Simulation summary

When Ag_Nb in Nb2N (P-31m) is calculated with r²SCAN (remark: not checked against measurements), the Ag impurity formation energy, referenced to bulk Ag and bulk Nb is 3.29 eV.

We ran HSE06 on r2SCAN geometries on an O atom (bonded to 2 Ga and 1 Zn; 2.38 Å from the defect) at an O vacancy holding two H (charge +2; as one H on metal and a hydroxyl; the missing O was bonded to 1 In and 2 Ga; nearest metals Ga at 2.0 Å, In at 2.0 Å, Ga at 2.5 Å, Zn at 3.5 Å and Ga at 3.5 Å) in amorphous In-Ga-Zn oxide (In:Ga:Zn = 2:3:1) (remark: such values missed their lab check; a learned potential made the glass) and found that its ¹⁷O QCC (C_Q) is 5.55 MHz.

When Ge on Mo's site in 3R-MoS2 (R3m) (in the growth that favours it most, with chemical potentials relative to the elements of 0 eV for Ge and -1.77 eV for Mo) is calculated with r2SCAN+rVV10 with HSE06 band edges (remark: not checked against measurements), the formation energy (charge 0, Fermi level at VBM) is 3.71 eV, the formation energy (charge -1, Fermi level at VBM) is 4.04 eV, the formation energy (charge -2, Fermi level at VBM) is 4.83 eV and the formation energy ΔEf with the Fermi level at the center of the bandgap is 3.33 eV.

When one H2O molecule in amorphous SiO2 of ordinary density, built by bond switching (at one cell's bottleneck, centred 2.47 Å from the nearest atom of the undisturbed glass, closest contact H to O 1.75 Å) is calculated with r2SCAN+rVV10 (remark: not checked against measurements; the glass is a bond-switching model; a lower path may be missing), the permeation activation energy EP (maximum along the most favorable pathway through the glass, measured from the free gas) is -0.10 eV, the energy barrier for diffusion along the easiest path through the glass (highest point minus lowest-energy site) is 0.45 eV and the ZPE correction to the permeation barrier is 0.09 eV.

We ran PBE0-D3(BJ)/SMD//B3LYP-D4 with no outer waters on the aqueous conversion of [SiO(C2H5O2)(OH)2]⁻ (tetrahedral, singlet, ligand bound by 1 alcohol O, protonated at alcohol O) to [Si(C2H5O2)(OH)4]⁻ (trigonal bipyramidal, singlet, ligand bound by 1 alcohol O, protonated at alcohol O) (balanced by liquid water; ligand, in any protonation state: ethylene glycol) (remark: not checked against measurements) and found that its standard Gibbs free energy change at 25 °C is 25.9 kJ/mol.

We ran r²SCAN on a-HfO2/a-InGa3Zn2O8 interface with a nearby oxygen vacancy (2.6 Å into the amorphous InGa3Zn2O8 from interface 2, total charge +2, reaction: H in the O vacancy + H on a nearby anion → the vacancy + H2) (remark: one path at one site in one model; not checked against measurements) and found that its reverse barrier is 0.22 eV.

We ran r²SCAN on Cu_i in Al2Cu (I4/mcm) (remark: not checked against measurements) and found that its effective formation energy at 300 °C and exact stoichiometry is 1.23 eV.

When an O atom (bonded to 2 Ga and 2 Zn at 1.85 to 2.13 Å) in low-density amorphous InGaZnO4 (5.24 g/cm³) (defect-free, quenched sample 4) is calculated with LAK on r2SCAN geometries (remark: such values missed their lab check; a learned potential made the glass), the ¹⁷O QCC (C_Q) is 3.01 MHz.